DFT results

We ran PET-MAD-S 1.6 (machine-learned potential) on Ba$_{2}$Cd$_{2}$AsSbF$_{2}$ [#99] (remark: without LO-TO splitting) and found that its highest Γ-point phonon frequency is 234 cm⁻¹.
We ran HSE06 on Ta$_{7}$Ru [#229] (remark: without LO-TO splitting) and found that its highest Γ-point phonon frequency is 181 cm⁻¹.
We ran PET-OMat-S+D3(BJ) (machine-learned potential) on Cd$_{5}$SnS$_{5}$Se [#8] (remark: without LO-TO splitting) and found that its highest Γ-point phonon frequency is 304 cm⁻¹.
When Cs$_{2}$HI [#127] (+1% biaxial strain in the (001) plane) is calculated with PET-OMAD-S+D3(BJ) (machine-learned potential) (remark: without LO-TO splitting), the highest Γ-point phonon frequency is 653 cm⁻¹.
When ordered AgZnAl$_{0.5}$Ga$_{0.5}$Te$_{3}$ [#1] is calculated with PET-OMAD-S+D3(BJ) (machine-learned potential) (remark: without LO-TO splitting), the highest Γ-point phonon frequency is 338 cm⁻¹.
We ran rVV10 on TaNb$_{5}$C$_{3}$Te$_{6}$ [#8] (remark: without LO-TO splitting) and found that its highest Γ-point phonon frequency is 537 cm⁻¹.
When TlTe [#140] is calculated with r²SCAN (remark: without LO-TO splitting), the highest Γ-point phonon frequency is 149 cm⁻¹.
We ran PET-OMat-S (machine-learned potential) on Zr3Au5 [P4/mmm] (remark: without LO-TO splitting) and found that its highest Γ-point phonon frequency is 177 cm⁻¹.
We ran GGA-PBEsol on PbSnGePAs [#1] (remark: doubtful: it relaxed to a cell whose proportions differ from the given one's by over 8%; without LO-TO splitting) and found that its highest Γ-point phonon frequency is 293 cm⁻¹.
When HfAu$_{4}$Hg [#12] is calculated with MACE-MPA-0 (machine-learned potential) (remark: doubtful: it relaxed to a cell whose proportions differ from the given one's by over 8%; without LO-TO splitting), the highest Γ-point phonon frequency is 142 cm⁻¹.
When Ni7AlGe2 [I4/mmm] is calculated with PET-OMat-S (machine-learned potential) (remark: without LO-TO splitting), the highest Γ-point phonon frequency is 323 cm⁻¹.
We ran HSE06 on CsBiS2 [R3m] (remark: without LO-TO splitting) and found that its highest Γ-point phonon frequency is 253 cm⁻¹.
We ran EAM (force field) on Ti$_{6}$MoCu [#47] (remark: doubtful: it relaxed to a cell whose proportions differ from the given one's by over 8%; without LO-TO splitting) and found that its highest Γ-point phonon frequency is 298 cm⁻¹.
We ran SevenNet-l3i5 (machine-learned potential) on ZrTiCrC [P-6m2] (remark: doubtful: it relaxed to a cell whose proportions differ from the given one's by over 8%; without LO-TO splitting) and found that its highest Γ-point phonon frequency is 560 cm⁻¹.
We ran GGA-PBEsol on MoPtAl [Cmmm] (remark: without LO-TO splitting) and found that its highest Γ-point phonon frequency is 336 cm⁻¹.
When Hg$_{2}$Be$_{5}$S$_{7}$ [#119] is calculated with SevenNet-0 (machine-learned potential) (remark: without LO-TO splitting), the highest Γ-point phonon frequency is 585 cm⁻¹.
When TiMoAl$_{6}$ [#12] is calculated with PET-OMat-S (machine-learned potential) (remark: without LO-TO splitting), the highest Γ-point phonon frequency is 365 cm⁻¹.
When Cs2GaInI6 [P4/mmm] is calculated with MACE-MPA-0 (machine-learned potential) (remark: without LO-TO splitting), the highest Γ-point phonon frequency is 122 cm⁻¹.
When CrMnCo$_{4}$Al$_{2}$ [#123] is calculated with SevenNet-l3i5 (machine-learned potential) (remark: without LO-TO splitting), the highest Γ-point phonon frequency is 306 cm⁻¹.
When CaBi2ZrO6 [R3] is calculated with MACE-MPA-0+D3(BJ) (machine-learned potential) (remark: without LO-TO splitting), the highest Γ-point phonon frequency is 621 cm⁻¹.
We ran MACE-MPA-0+D3(BJ) (machine-learned potential) on Sc2Si4O11 [P-1] (remark: without LO-TO splitting) and found that its highest Γ-point phonon frequency is 1024 cm⁻¹.
We ran SevenNet-0 (machine-learned potential) on CoFePdNi [P2/m] (remark: without LO-TO splitting) and found that its highest Γ-point phonon frequency is 258 cm⁻¹.
When TaWAl$_{10}$ [#149] is calculated with HSE06 (remark: without LO-TO splitting), the highest Γ-point phonon frequency is 401 cm⁻¹.
We ran PET-OMat-S (machine-learned potential) on Cr$_{4}$AgZnSe$_{8}$ [#216] (remark: without LO-TO splitting) and found that its highest Γ-point phonon frequency is 283 cm⁻¹.
When AgAlTiTe$_{4}$ [#82] is calculated with MACE-MPA-0 (machine-learned potential) (remark: without LO-TO splitting), the highest Γ-point phonon frequency is 250 cm⁻¹.
When Fe$_{2}$RuAl$_{3}$ [#123] is calculated with PET-OMat-S (machine-learned potential) (remark: without LO-TO splitting), the highest Γ-point phonon frequency is 336 cm⁻¹.
When LaAgOSe [#129] is calculated with r²SCAN (remark: without LO-TO splitting), the highest Γ-point phonon frequency is 436 cm⁻¹.
We ran MACE-MPA-0 (machine-learned potential) on BaYNaSe3 [Cmcm] (remark: without LO-TO splitting) and found that its highest Γ-point phonon frequency is 253 cm⁻¹.
When NbMnFeGa [#215] is calculated with MACE-MPA-0 (machine-learned potential) (remark: without LO-TO splitting), the highest Γ-point phonon frequency is 262 cm⁻¹.
We ran PET-MAD-S 1.6 (machine-learned potential) on ZrTaAg8 [C2/m] (remark: without LO-TO splitting) and found that its highest Γ-point phonon frequency is 195 cm⁻¹.
When CrCu$_{5}$ [#123] is calculated with MACE-MPA-0 (machine-learned potential) (remark: not the ground state; without LO-TO splitting), the highest Γ-point phonon frequency is 224 cm⁻¹.
When δ-TaN [#225] is calculated with r²SCAN (remark: without LO-TO splitting), the highest Γ-point phonon frequency is 382 cm⁻¹.